Computed values

Calculations on a surface O atom (bonded to Ir, and to W of the adsorbate; 0.8 Å above the adsorbate-free surface's top heavy atom) beside intact adsorbed WCl5 on Ir(111), with a quarter layer of O in fcc hollows (2×2) (coverage 0.98 per nm²) with r2SCAN+rVV10 (remark: a bond of the surface opens) yield a d_O-Ir of 1.99 Å and an O–W bond length to the adsorbate of 1.76 Å.